Calculated properties

KNiCoF6 (space group P4mm, #99)
functional: r2SCAN+U
mass density: 3.68 g/cm³